Simulation summary

formula, symmetry, system, method, remark, result
anatase HfO2, I41/amd, "+1% biaxial strain in the (001) plane, other dimensions held", vdW-DF, -, lowest zone-centre optic mode frequency (negative when imaginary) 106.4 cm^-1
NbS2 (niobium disulfide), -, freestanding sheet, DFT (PBE), -, lowest zone-centre optic mode frequency (negative when imaginary) 206.1 cm^-1
LiAlCl4, -, sheet, SevenNet-l3i5 (machine-learned potential), -, lowest zone-centre optic mode frequency (negative when imaginary) 104.8 cm^-1
Cu2ScAlO4, P-3m1, -, DFT (PBE), -, lowest zone-centre optic mode frequency (negative when imaginary) 61.98 cm^-1
H2CdO2, P-3m1, -0.8% biaxial strain in the (0001) plane, DFT-LDA, -, lowest zone-centre optic mode frequency (negative when imaginary) 269.4 cm^-1
Mg2HfZrSi2, P-3m1, -, SevenNet-l3i5 (machine-learned potential), -, lowest zone-centre optic mode frequency (negative when imaginary) 71.58 cm^-1
K2PdCl4, P4/mmm, -0.75% biaxial strain in the (001) plane, PET-OMAD-S+D3(BJ) (machine-learned potential), -, lowest zone-centre optic mode frequency (negative when imaginary) 89.52 cm^-1
HfPtSi, F-43m, -, PET-MAD-S 1.6 (machine-learned potential), -, lowest zone-centre optic mode frequency (negative when imaginary) 183.4 cm^-1
KLiH2S2, P-4m2, at 16 GPa, PET-OMAD-S (machine-learned potential), -, lowest zone-centre optic mode frequency (negative when imaginary) -626.0 cm^-1
MnFe2Pd4Ni5, Pmm2, -, MACE-MPA-0 (machine-learned potential), -, lowest zone-centre optic mode frequency (negative when imaginary) 85.75 cm^-1
TiAu2, I4/mmm, -0.8% biaxial strain in the (001) plane, MACE-MPA-0 (machine-learned potential), -, lowest zone-centre optic mode frequency (negative when imaginary) 115.5 cm^-1
FeMn2Pt, Pmmm, -, PET-OMat-S (machine-learned potential), not the ground state, lowest zone-centre optic mode frequency (negative when imaginary) 135.3 cm^-1
NbWS4, P-6m2, -, PBE+D3(BJ), -, lowest zone-centre optic mode frequency (negative when imaginary) 28.11 cm^-1
Li2ZnCdP2, P-4m2, -1% uniaxial strain along [100], CHGNet 0.3.0 (machine-learned potential), -, lowest zone-centre optic mode frequency (negative when imaginary) 55.27 cm^-1
Ti2PbSnO6, Pmm2, -, SevenNet-l3i5 (machine-learned potential), -, lowest zone-centre optic mode frequency (negative when imaginary) -109.2 cm^-1
Y2AlInN4, Cm, -, PET-OMAD-S+D3(BJ) (machine-learned potential), -, lowest zone-centre optic mode frequency (negative when imaginary) 93.24 cm^-1
GaAlB2N4, Pm, -, DFT (PBE), -, lowest zone-centre optic mode frequency (negative when imaginary) 202.8 cm^-1; ε_∞ (isotropic average) 5.199; polarization-averaged long-wavelength refractive index 2.280
rhombohedral bismuth, R-3m, -1% biaxial strain in the (0001) plane, vdW-DF, -, lowest zone-centre optic mode frequency (negative when imaginary) 93.48 cm^-1
TaNbC2, R-3m, -, PET-OMat-S (machine-learned potential), -, lowest zone-centre optic mode frequency (negative when imaginary) 92.93 cm^-1
GeSnO3, Amm2, -, MACE-MPA-0 (machine-learned potential), -, lowest zone-centre optic mode frequency (negative when imaginary) -238.8 cm^-1
WTiO4, Cmmm, -, PET-OMAD-S (machine-learned potential), -, lowest zone-centre optic mode frequency (negative when imaginary) 75.87 cm^-1
zinc-blende indium nitride, -, -4.5% biaxial strain in the (001) plane, DFT (PBE), -, lowest zone-centre optic mode frequency (negative when imaginary) 437.9 cm^-1
MgCd4S5, I-4, -, PET-MAD-S 1.6 (machine-learned potential), -, lowest zone-centre optic mode frequency (negative when imaginary) 59.07 cm^-1
La2YLuO6, P21/c, -, MACE-MPA-0 (machine-learned potential), -, lowest zone-centre optic mode frequency (negative when imaginary) 65.73 cm^-1